DFT results

Cd<sub>2</sub>Hg<sub>4</sub>TeS<sub>3</sub>Se<sub>2</sub> (P1, No. 1) / DFT (PBEsol) / transverse speed of sound in a polycrystal 1.438 km/s / elastic Debye temperature 159.7 K
NiAu<sub>2</sub>Ag (Cm, No. 8) / DFT (PBEsol) / transverse speed of sound in a polycrystal 1.557 km/s / elastic Debye temperature 211.1 K
InGa<sub>5</sub>P<sub>6</sub> (P3m1, No. 156) / DFT (PBEsol) / transverse speed of sound in a polycrystal 3.317 km/s / elastic Debye temperature 397.9 K
Sc<sub>4</sub>Sb<sub>3</sub>As (Pm-3m, No. 221) / PET-OMAD-S (machine-learned potential) / transverse speed of sound in a polycrystal 2.650 km/s / elastic Debye temperature 307.4 K
RhPtAl2 (P4/mmm) / DFT (PBEsol) / transverse speed of sound in a polycrystal 2.868 km/s / elastic Debye temperature 399.4 K
Ga<sub>2</sub>Al<sub>3</sub>P<sub>5</sub> (C2, No. 5) / r2SCAN meta-GGA / transverse speed of sound in a polycrystal 4.210 km/s / elastic Debye temperature 509.3 K
Al2Ga2GeSb2Te (C2) / HISS+SOC / transverse speed of sound in a polycrystal 2.744 km/s / elastic Debye temperature 300.0 K
HfTi<sub>2</sub>In (Pmmm, No. 47) / HSE06 hybrid DFT / transverse speed of sound in a polycrystal 2.535 km/s / elastic Debye temperature 312.7 K
BaGd<sub>2</sub>O<sub>3</sub> (P-3m1, No. 164) / r2SCAN meta-GGA (remark: not the ground state) / transverse speed of sound in a polycrystal 2.782 km/s / elastic Debye temperature 360.8 K
K4Li4Se3S (I4mm) / PET-OMAD-S (machine-learned potential) / transverse speed of sound in a polycrystal 2.411 km/s / elastic Debye temperature 279.6 K
Hg<sub>6</sub>SeS<sub>5</sub> (P1, No. 1) / MACE-MPA-0+D3(BJ) (machine-learned potential) / transverse speed of sound in a polycrystal 1.327 km/s / elastic Debye temperature 151.6 K
ScGaAl<sub>2</sub>N<sub>4</sub> (P2/m, No. 10) / DFT (PBEsol) / transverse speed of sound in a polycrystal 5.737 km/s / elastic Debye temperature 897.7 K
FeCu<sub>4</sub>S<sub>4</sub> (I-42m, No. 121) / DFT (PBEsol) / transverse speed of sound in a polycrystal 2.650 km/s / elastic Debye temperature 351.0 K
Be<sub>2</sub>PN<sub>3</sub> (Cmc2<sub>1</sub>, No. 36) / DFT (PBEsol) / transverse speed of sound in a polycrystal 7.507 km/s / elastic Debye temperature 1242 K
FeRu2In (R-3m) / r2SCAN meta-GGA / transverse speed of sound in a polycrystal 2.836 km/s / elastic Debye temperature 385.1 K
Sr<sub>4</sub>Sn<sub>2</sub>Si<sub>3</sub>Ge (Cm, No. 8) / PET-OMat-S (machine-learned potential) / transverse speed of sound in a polycrystal 2.312 km/s / elastic Debye temperature 252.4 K
In<sub>3</sub>GaTeSeS<sub>2</sub> (Pm, No. 6) / PET-MAD-S 1.6 (machine-learned potential) / transverse speed of sound in a polycrystal 1.754 km/s / elastic Debye temperature 193.3 K
hcp calcium metal / r2SCAN meta-GGA / transverse speed of sound in a polycrystal 2.140 km/s / elastic Debye temperature 203.0 K [measured: Ca (fcc (A1), Fm-3m): transverse speed of sound = 2210 m/s (348 K); Ca (fcc, Fm-3m): Debye temperature = 230 K]
Cs<sub>2</sub>TeS<sub>2</sub> (Cmc2<sub>1</sub>, No. 36) / HISS / transverse speed of sound in a polycrystal 1.393 km/s / elastic Debye temperature 138.4 K
Sr2Bi2O2S3 (C2/m) / DFT (PBEsol) / transverse speed of sound in a polycrystal 2.047 km/s / elastic Debye temperature 241.9 K
Fe<sub>3</sub>Ni<sub>4</sub>Ga (P4/mmm, No. 123) / DFT (PBEsol) / transverse speed of sound in a polycrystal 3.088 km/s / elastic Debye temperature 462.3 K
La<sub>4</sub>CuAu<sub>2</sub>Ge (Pmm2, No. 25) / MACE-MPA-0 (machine-learned potential) / transverse speed of sound in a polycrystal 1.283 km/s / elastic Debye temperature 142.8 K
Mo2RuIr5Al4 (I4/mmm) / DFT (PBEsol) / transverse speed of sound in a polycrystal 3.368 km/s / elastic Debye temperature 465.8 K
Rh<sub>2</sub>CoAl<sub>3</sub> (P4/mmm, No. 123) / DFT (PBEsol) / transverse speed of sound in a polycrystal 3.884 km/s / elastic Debye temperature 553.6 K
MoCo<sub>5</sub> (P-62m, No. 189) / DFT (PBEsol) / transverse speed of sound in a polycrystal 3.631 km/s / elastic Debye temperature 544.6 K
ScV<sub>2</sub>N (Cmmm, No. 65) / HSE06 hybrid DFT / transverse speed of sound in a polycrystal 4.420 km/s / elastic Debye temperature 622.4 K
Hf<sub>3</sub>ScPd<sub>2</sub>Au<sub>6</sub> (I4mm, No. 107) / PET-OMat-S (machine-learned potential) / transverse speed of sound in a polycrystal 1.910 km/s / elastic Debye temperature 242.4 K
Ti<sub>6</sub>Se<sub>5</sub>O (P-62m, No. 189) / HSE06 hybrid DFT / transverse speed of sound in a polycrystal 3.741 km/s / elastic Debye temperature 494.8 K
TaMo<sub>2</sub>N (C2/m, No. 12) / HSE06 hybrid DFT / transverse speed of sound in a polycrystal 3.357 km/s / elastic Debye temperature 471.4 K
CaMgC<sub>3</sub> (Pmn2<sub>1</sub>, No. 31) / DFT (PBEsol) / transverse speed of sound in a polycrystal 3.428 km/s / elastic Debye temperature 471.3 K
Ga<sub>2</sub>BNP<sub>2</sub> (Cm, No. 8) / DFT (PBEsol) / transverse speed of sound in a polycrystal 4.394 km/s / elastic Debye temperature 600.7 K
MnFe3Ni2Ge2 (Fmmm) / MACE-MPA-0 (machine-learned potential) / transverse speed of sound in a polycrystal 2.507 km/s / elastic Debye temperature 364.7 K